DFT results

Formula & Space group & Case & Method & Remark & Result \\
\hline
GeBiTe₂Se & C2 & -0.5% isotropic strain within the (001) plane & LDA & - & energy difference ΔE with respect to the unstrained lattice 0.351 meV per atom; half-trace of the in-plane stress tensor (compression negative) -0.354 GPa \\
Al₂CuAgTe₄ & I4̄ & +1% isotropic strain within the (100) plane & PBEsol & - & energy difference ΔE with respect to the unstrained lattice 1.073 meV per atom; half-trace of the in-plane stress tensor (compression negative) 0.603 GPa \\
Zn₄S₂SeTe & Pm & -1.6% uniaxial deformation along [100] & PBEsol & - & energy difference ΔE with respect to the unstrained lattice 1.929 meV per atom; σ (uniaxial, tension positive) -1.750 GPa \\
10H-ZnS & - & -2.4% biaxial (0001) strain at constant perpendicular cell length & LDA & - & energy difference ΔE with respect to the unstrained lattice 14.64 meV per atom; half-trace of the in-plane stress tensor (compression negative) -5.514 GPa \\
stannite-type InZn₂CuS₄ & - & +1.6% uniaxial deformation along [110] & r2SCAN & - & energy difference ΔE with respect to the unstrained lattice 1.356 meV per atom; σ (uniaxial, tension positive) 1.332 GPa \\
TiCsO₆Cl & P312 & -1.2% isotropic strain within the (0001) plane & PBEsol & - & energy difference ΔE with respect to the unstrained lattice 3.375 meV per atom; half-trace of the in-plane stress tensor (compression negative) -2.999 GPa \\
SnSi₅C₆ & P3m1 & -1.6% isotropic strain within the (0001) plane & PBEsol & - & energy difference ΔE with respect to the unstrained lattice 9.785 meV per atom; half-trace of the in-plane stress tensor (compression negative) -8.899 GPa \\
Al₃GaAsSb₃ & R3m & +3% [11̄00] uniaxial strain, lateral dimensions fixed & PBEsol & - & energy difference ΔE with respect to the unstrained lattice 7.632 meV per atom; σ (uniaxial, tension positive) 2.893 GPa \\
CdSiN₂ & I4̄2d & +2.4% isotropic strain within the (001) plane & PBEsol & - & energy difference ΔE with respect to the unstrained lattice 8.224 meV per atom; half-trace of the in-plane stress tensor (compression negative) 4.608 GPa \\
Au2AgIn2Sn & P-4m2 & -2.25% biaxial strain in the (001) plane, other dimensions held & rMS-RPBEl & doubtful & energy difference ΔE with respect to the unstrained lattice 11.83 meV per atom \\
Cu2Al3 & P-3m1 & +2% uniaxial strain along [11-20] & PET-MAD-S 1.6 (machine-learned potential) & - & energy difference ΔE with respect to the unstrained lattice 2.497 meV per atom; σ (uniaxial, tension positive) 2.814 GPa \\
NbBiO₄ & C2/c & +1% isotropic strain within the (001) plane & PBEsol & - & energy difference ΔE with respect to the unstrained lattice 1.398 meV per atom; half-trace of the in-plane stress tensor (compression negative) 1.641 GPa \\